Computed values

Crystal; System; Method; Charge-state +4 formation energy (E_F at the VB maximum) [eV]; Charge-state +3 formation energy (E_F at the VB maximum) [eV]; Charge-state +2 formation energy (E_F at the VB maximum) [eV]; Charge-state +1 formation energy (E_F at the VB maximum) [eV]; Charge-state 0 formation energy (E_F at the VB maximum) [eV]; Charge-state -1 formation energy (E_F at the VB maximum) [eV]
4H-SnS2; Sn vacancy defect, in the growth that favours it most; r2SCAN+rVV10 with HSE06 band edges; -0.76; 0.05; 0.48; 1.42; 2.40; 4.77